| Compound | Symmetry | System | Method | Result |
|---|---|---|---|---|
| GaB2P2Sb | No. 156 | at p = 20 GPa | DFT-HSE06 | computed smallest direct gap 1.527 eV |
| Al4PAs2Sb | No. 121 | - | DFT-r2SCAN | mean electron mass 0.26 m_e |
| ScRhZn2 | No. 139 | in the ScRhCu2 lattice | DFT-PBEsol | phonon-limited resistivity at 300 K 13.9 μΩ cm |
| TiCo2ZnGe2 | No. 164 | - | MACE-MPA-0 (machine-learned potential) | volume 13.4 Å³/atom |